LDA predicts that orthorhombic In4TeSe2S (Fmm2) (-3% biaxial strain parallel to (001)) has a d_max from Te to its first coordination shell of 2.784 Å and a relative change in the (001) interplanar spacing of 2.382 %.
GGA-PBEsol gives monoclinic Zn10SSe8Te (Cm) (-1% biaxial strain parallel to (001)) a d_max from Te to its first coordination shell of 2.589 Å and a relative change in the (001) interplanar spacing of 0.765 %.
GGA-PBEsol gives orthorhombic SnTeO4 (Cmmm) (at a pressure of 5 GPa) a d_max from Te to its first coordination shell of 2.155 Å and a dilatation ΔV/V of -2.735 %.
LDA predicts that Pb2Ge2Se3Te3 (Cm) (+4.5% uniaxial strain along [010]) has a d_max from Te to its first coordination shell of 3.232 Å and an avg. transverse strain εT of -1.990 %.
rev-vdW-DF2 predicts that monoclinic WSTe (Pm) (+2% biaxial strain parallel to (001)) has a d_max from Te to its first coordination shell of 2.752 Å and a relative change in the (001) interplanar spacing of -0.989 %.
GGA-PBEsol predicts that monoclinic MgPdTe4 (P21/c) (+1% biaxial strain parallel to (010)) has a d_max from Te to its first coordination shell of 3.007 Å and a relative change in the (010) interplanar spacing of -0.963 %.
GGA-PBE gives monoclinic AgCd2FeTe4 (Cm) (+2% biaxial strain parallel to (001)) a d_max from Te to its first coordination shell of 2.896 Å and a relative change in the (001) interplanar spacing of -2.448 %.
rev-vdW-DF2 predicts that orthorhombic WMo3Te8 (Pmm2) (-0.8% biaxial strain parallel to (010)) has a d_max from Te to its first coordination shell of 2.732 Å and a relative change in the (010) interplanar spacing of 0.403 %.
LDA gives monoclinic Pb3Se2Te (C2/m) (-1% biaxial strain parallel to (001)) a d_max from Te to its first coordination shell of 3.160 Å and a relative change in the (001) interplanar spacing of 0.955 %.
r²SCAN gives monoclinic Ge5STe4 (Cm) (-1.2% biaxial strain parallel to (001)) a d_max from Te to its first coordination shell of 3.300 Å and a relative change in the (001) interplanar spacing of 0.938 %.
PBE+D3(BJ) gives W3MoTe8 (Pm) (+1.5% uniaxial strain along [001]) a d_max from Te to its first coordination shell of 2.816 Å and an avg. transverse strain εT of -0.247 %.
GGA-PBEsol gives monoclinic Cd3HgTe4 (Cm) (+2% biaxial strain parallel to (100)) a d_max from Te to its first coordination shell of 2.849 Å and a relative change in the (100) interplanar spacing of -1.638 %.
GGA-PBE predicts that monoclinic Cd4SSe2Te (Pm) (uniaxially strained by +0.75% along [010]) has a d_max from Te to its first coordination shell of 2.847 Å and an avg. transverse strain εT of -0.258 %.
GGA-PBE gives monoclinic Zn3STe2 (Cm) (-1.5% biaxial strain parallel to (010)) a d_max from Te to its first coordination shell of 2.709 Å and a relative change in the (010) interplanar spacing of 1.091 %.
GGA-PBEsol predicts that monoclinic Sn2SeTe (Cm) (uniaxially strained by -1.5% along [001]) has a d_max from Te to its first coordination shell of 3.216 Å and an avg. transverse strain εT of 0.483 %.
rev-vdW-DF2 gives orthorhombic Pb4S2SeTe (Pmm2) (at a pressure of 1 GPa) a d_max from Te to its first coordination shell of 3.090 Å and a dilatation ΔV/V of -2.786 %.
PBE+D3(BJ) gives monoclinic TaW3Se5Te3 (Pm) (uniaxially strained by -1.5% along [100]) a d_max from Te to its first coordination shell of 2.768 Å and an avg. transverse strain εT of 0.271 %.
rev-vdW-DF2 gives orthorhombic stannous telluride (Cmcm) a d_max from Te to its first coordination shell of 3.209 Å.
rev-vdW-DF2 predicts that monoclinic Ge8S2Se5Te (Pm) (uniaxially strained by +1% along [100]) has a d_max from Te to its first coordination shell of 2.789 Å and an avg. transverse strain εT of -0.310 %.
GGA-PBEsol predicts that orthorhombic manganese monotelluride (Cmcm) (+3% biaxial strain parallel to (001)) has a d_max from Te to its first coordination shell of 2.890 Å and a relative change in the (001) interplanar spacing of -2.856 %.
rev-vdW-DF2 predicts that monoclinic Mo4STe7 (Cm) (+1% biaxial strain parallel to (001)) has a d_max from Te to its first coordination shell of 2.755 Å and a relative change in the (001) interplanar spacing of -0.389 %.
PBE+D3(BJ) gives monoclinic BiSb5Te9 (Cm) (+2.4% biaxial strain parallel to (001)) a d_max from Te to its first coordination shell of 3.225 Å and a relative change in the (001) interplanar spacing of -2.581 %.
GGA-PBEsol predicts that Cd4SSeTe2 (Pm) (-3% biaxial strain in the (001) plane) has a d_max from Te to its first coordination shell of 2.783 Å and a relative change in the (001) interplanar spacing of 3.366 %.
GGA-PBEsol gives orthorhombic Pb2SeTe (Pmc21) (+3% biaxial strain parallel to (100)) a d_max from Te to its first coordination shell of 3.420 Å and a relative change in the (100) interplanar spacing of -1.945 %.